Calculated properties

crystal	space group	system	method	remark	result
CsC2O2	C2/m	uniaxially strained by +2.4% along [010], zero transverse strain	r²SCAN	-	strain energy per atom 1.527 meV atom⁻¹; uniaxial stress (tension positive) 1.059 GPa
Cu2ZnHfS4	I-42m	-0.8% isotropic strain within the (001) plane	r²SCAN	without LO-TO splitting	maximum zone-center phonon frequency (no LO-TO splitting) 375 cm⁻¹
KBaSb	P6_3/mmc	-	PET-OMat-S (machine-learned potential)	-	C44 13.40 GPa; Poisson's ratio ν_H in the Hill approximation 0.281; isotropic aggregate V_P 2.868 km s⁻¹; polycrystalline transverse sound velocity 1.583 km s⁻¹; θ_D from the mean sound velocity 153.0 K
MoNi4	I4/m	-3% biaxial strain in the (001) plane	PBEsol	without LO-TO splitting	maximum zone-center phonon frequency (no LO-TO splitting) 291 cm⁻¹